Calculated properties

GaGe<sub>2</sub>InTe<sub>5</sub> in P3m1, #156, fixed ScGe<sub>2</sub>InTe<sub>5</sub> cell | rev-vdW-DF2 | density of states within about 0.2 eV of the Fermi energy: 0.346 states/eV per atom
Pt<sub>3</sub>PdGeSi<sub>3</sub> in Pm, #6, ε<sub>biax</sub> = -3% in the (010) plane | PBEsol | density of states within about 0.2 eV of the Fermi energy: 0.229 states/eV per atom | E(ε) − E(0): 17.12 meV per atom | average of the two in-plane principal stresses (tension taken as positive): -6.014 GPa
SrPtGe<sub>3</sub> in I4mm, #107 | r2SCAN | density of states within about 0.2 eV of the Fermi energy: 0.315 states/eV per atom
ZnSiN<sub>2</sub> in P-6m2, #187 | PBE+D3+SOC | density of states within about 0.2 eV of the Fermi energy: 0.275 states/eV per atom | mean Fermi speed: 5.014 10⁵ m/s
Hg<sub>2</sub>O in Pn-3m, #224 | LDA (remark: doubtful) | density of states within about 0.2 eV of the Fermi energy: 0.382 states/eV per atom
PtCuAsS<sub>2</sub> in Cmc2<sub>1</sub>, #36, ε = +2.4% along [010], all other strain components zero | r2SCAN (remark: doubtful) | density of states within about 0.2 eV of the Fermi energy: 0.081 states/eV per atom
TaVRe in Imma, #74, -1% [001] uniaxial strain | r2SCAN | density of states within about 0.2 eV of the Fermi energy: 0.744 states/eV per atom
FeCr<sub>2</sub>Se<sub>4</sub> in C2/m, #12, ε<sub>biax</sub> = -3% in the (010) plane | LDA | density of states within about 0.2 eV of the Fermi energy: 0.889 states/eV per atom | E(ε) − E(0): 21.98 meV per atom | average of the two in-plane principal stresses (tension taken as positive): -7.871 GPa
TiNb2TaC4 in P2/m, +1.5% uniaxial strain along [100] | LAK | density of states within about 0.2 eV of the Fermi energy: 0.329 states/eV per atom
Cd<sub>3</sub>SeTe<sub>2</sub> in P-3m1, #164, at 1 gigapascals | WC (remark: doubtful) | density of states within about 0.2 eV of the Fermi energy: 0.352 states/eV per atom
Ga<sub>2</sub>NP in P3m1, #156, ε<sub>biax</sub> = -3% in the (0001) plane | PBE+D4 | density of states within about 0.2 eV of the Fermi energy: 0.093 states/eV per atom | E(ε) − E(0): 21.42 meV per atom | average of the two in-plane principal stresses (tension taken as positive): -7.637 GPa
Ga2AlN2Sb in P3m1 | PBEsol | density of states within about 0.2 eV of the Fermi energy: 0.204 states/eV per atom
WNbAl<sub>6</sub> in C2/m, #12 | LDA | density of states within about 0.2 eV of the Fermi energy: 0.419 states/eV per atom
YbSnWO6 in P4mm | PBE | density of states within about 0.2 eV of the Fermi energy: 0.679 states/eV per atom
GdAuIn in P-62m, #189, under +4.5% shear between [11-20] and [0001] | r2SCAN (remark: doubtful) | density of states within about 0.2 eV of the Fermi energy: 0.371 states/eV per atom | spin polarization around the Fermi energy: -11.75 %
TaW<sub>2</sub>N<sub>3</sub> in Cm, #8 | PBE | density of states within about 0.2 eV of the Fermi energy: 0.437 states/eV per atom
V<sub>2</sub>O<sub>3</sub> in R-3m, #166 | PBE | density of states within about 0.2 eV of the Fermi energy: 0.450 states/eV per atom
AlNbRu<sub>6</sub> in P4/mmm, #123, ε<sub>biax</sub> = +3.6% in the (001) plane | WC | density of states within about 0.2 eV of the Fermi energy: 1.439 states/eV per atom
CrMnO<sub>4</sub> in Cmmm, #65 | revPBE | density of states within about 0.2 eV of the Fermi energy: 0.313 states/eV per atom | spin polarization around the Fermi energy: -72.90 % | maximum local spin moment: 2.442 Bohr magnetons
Sn in Ia-3 | WC | density of states within about 0.2 eV of the Fermi energy: 0.329 states/eV per atom
SnZr<sub>2</sub>CGe<sub>2</sub> in P3m1, #156 | RPBE | density of states within about 0.2 eV of the Fermi energy: 0.550 states/eV per atom
Li<sub>2</sub>AuBi in F-43m, #216 | PBE+D3(BJ) | density of states within about 0.2 eV of the Fermi energy: 0.127 states/eV per atom
FePtCo in P3m1, #156 | r2SCAN | density of states within about 0.2 eV of the Fermi energy: 0.828 states/eV per atom | mean Fermi speed: 3.549 10⁵ m/s | spin polarization around the Fermi energy: -59.60 % | maximum local spin moment: 3.096 Bohr magnetons
AcN in P6<sub>3</sub>mc, #186 | PBEsol | density of states within about 0.2 eV of the Fermi energy: 0.073 states/eV per atom